compound; symmetry; method; heat of formation [eV/atom]
TiNbRuAl2; I4mm; DFT (PBEsol); -0.39